Simulation summary

Au₄Cu₂Pd (P4/mmm) by optPBE-vdW (remark: doubtful: it includes the strain energy of another functional's geometry) -> E_mix (ref. PdAu₆ and PdCu₆, both P4/mmm) -54.41 meV per atom